compound	system	method	remark	result
amorphous HfO2 with 6.7 F per nm²	F atom (bonded to Cl; F-Cl 1.70 Å) of intact adsorbed ClF3, coverage 0.84 per nm²	HSE06 ΔSCF on r²SCAN+rVV10 geometries	not checked against measurements; one small patch, and a learned potential made the glass; the surface is metastable, as it has a lower form; partly dissociated, with a bond stretched by over 18%; at best metastable, as a reacted form is lower; less sure, as electrons probably drifted into a level that the hole pulls down	ΔBE(F 1s) vs. F bonded to Cl at 1.61 Å in ClF3(g) -4.34 eV
(100)-oriented Si0.5Ge0.5 with a bare surface (tilted dimers, p(2×2) superstructure)	F atom (in BF2; bonded to B; one of 2 alike) of reacted BF3 (split into BF2 (on Ge) and F (on Si)), coverage 0.82 per nm²	PBEsol ΔSCF on r²SCAN+rVV10 geometries	not checked against measurements; one random arrangement of the alloy; other products may be lower	F 1s binding energy minus that of F bonded to B in gaseous BF3 -2.78 eV